DFT results

Formula	Symmetry	Case	Method	Remark	Result
three-coordinated Ge defect (2 × Ge, 1 × O neighbors) near the interface of Ge(001) with GeO₂	-	0.9 Å into the Ge from interface 1, total charge 0, reaction: Ge-F + H2O → Ge-OH + HF	HISS	one path at one site in one model; not checked against measurements	energy of the reaction's starting structure, taking the isolated uncharged passivated site plus H₂O in vacuum as zero 0.02 eV; relative energy of the final state (zero = neutral passivated site alone + H₂O gas) 0.15 eV
trigonal Ni₂Al₃	P-3m1	one B atom captured by the Ni monovacancy, B with 8 Al and 3 Ni neighbors, incl. vacancy formation, μ_B from B₂H₆ with H₂ released, μ_Ni from pure Ni	r²SCAN	not checked against measurements	solution energy without ZPE correction 2.65 eV; dissolution energy including zero-point vibrational energy 2.26 eV
vacant O site in amorphous In–W oxide (In:W = 14:1)	-	mean over 9 O sites surrounded by 4 In, EF at the conduction-band minimum, referenced to ½O₂	HSE06	a learned potential made the glass; not checked against measurements; single trapped electrons weren't searched, and may be lower in hybrids; some of its traps are shallow in r2SCAN, and may ionise in a larger cell; at some sites another trap is over 1 eV lower	E_f (q = 0) 3.10 eV
hexagonal WC	P-6m2	random distribution of F on the C sublattice, c = 2.9/100 per lattice site, or 6% relative to C sites only, static ions, directional average	PBEsol + Kubo-Greenwood	over 15% unsure, as the sampled cells differ; the extrapolation to zero broadening is over 20% unsure	residual (zero-temperature) resistivity 41.1 μΩ cm; residual resistivity per unit defect concentration 14 μΩ cm per % of sites
cubic TiN	Fm-3m	[11-2]-oriented open step on the nitrogen-terminated (111) face, step of single-layer height, not reconstructed, (243) vicinal model, terrace width = 8.9 Å, energetically preferred edge termination (PBEsol, midpoint chemical potentials), lowest edge coordination number 3 at N, step excess ΔN_N = −1 per period with respect to bulk and terraces	LDA on rescaled PBEsol geometries	such dipoles came out smaller than the few measured ones	step dipole per period along the edge (positive values lower the work function) 2.423 D
Sn impurity at the hcp-Ru Σ13(31-40)[0001] STGB	-	0.83 nm² per solute atom	RPBE	the same calculation in r2SCAN missed its lab check	segregation energy at the most stable site, relative to a substitutional site in bulk Ru (negative = favorable segregation) -1.12 eV
hydroxylated α-Al2O3(0001), with 15.3 bridging OH per nm²	-	Ti atom (in Cl2Ti; bonded to 2 Cl, and to 3 O of the surface) of the adsorbed product of the step O-H* + O-TiCl3* → (O)2TiCl2* + HCl (earlier: TiCl4 binds at O-H and loses Cl as HCl), coverage 0.73 per nm²	r2SCAN+rVV10	the product may have lower forms	shortest Ti–Cl bond length 2.34 Å; max. Ti-Cl bond distance 2.39 Å; vertical distance above the highest heavy atom of the adsorbate-free surface 1.0 Å
bare Ir(111)	-	band of the umbrella of CH3 bonded to Si (3 modes per cell) at the reacting site after the step SiHMe3 → SiMe3* + H*, 1.0 nm² cell	PBEsol	not checked against measurements; the product may have lower forms	integrated IR absorption intensity per cell, polarised along the surface normal 4.6 km/mol
CH₃N(CH₃)NH* dissociation into N(CH₃)₂* and NH* on the Hf/N-terminated HfN(100) surface	-	-	rev-vdW-DF2	not checked against measurements	reaction energy for separately adsorbed reactants and products -1.00 eV
cubic Y2O3	Ia-3	Si on Y's site, on the Y site with 6 O neighbours at a mean 2.28 Å, net spin 0 μB at charge -1 and 1 μB at charge -2, in a metastable form at charge -2	HSE06	it has rearranged away from the named sites; such values missed their lab check	structural relaxation energy of the q = -1 state from the atomic positions of the q = -2 state 1.27 eV; S (q = -1, from the q = -2 geometry) 34; effective vibrational quantum ħΩ at charge -1 along the generalized coordinate Q between charge states -1 and -2 32 meV; effective vibrational quantum ħΩ at charge -2 along the generalized coordinate Q between charge states -1 and -2 31 meV
P63mc AlN containing 1.3×10²¹ cm⁻³ of S_N substitutional defects (2.78% of N sites)	-	periodic array of neutral dopants, undoped r2SCAN lattice, site symmetry m, no SOC	HSE06 on r2SCAN geometries	not checked against measurements; other states lie between the host-like edges	computed energy gap change due to doping, between the band edges of host character 0.061 eV; computed eigenvalue gap between occupied and empty bands of the doped system on the k-mesh used 1.270 eV
zinc-blende GaAs	F-43m	Zr on Ga's site, neutral, 1 unpaired electron, 1e20 defects/cm³	r2SCAN + T-matrix and Boltzmann transport	this method missed its lab check; leaves out scattering by the defect's spin or reorientation	200 K lattice thermal conductivity 20.8 W/m·K; 400 K lattice thermal conductivity 13.0 W/m·K; 600 K lattice thermal conductivity 9.52 W/m·K